First-principles data

At the PBEsol level, diamond cubic Si shows a calculated minimum direct band gap of 2.519 eV. Experiment gives Si (Fd-3m) a smallest direct gap of 3.48 eV. According to PBE0@PBE, monoclinic Pb3SnI8 (space group P2/m, #10) (remark: doubtful: the step to a band edge, which was taken from another method's bands, may not hold here) has a calculated minimum direct band gap of 3.330 eV.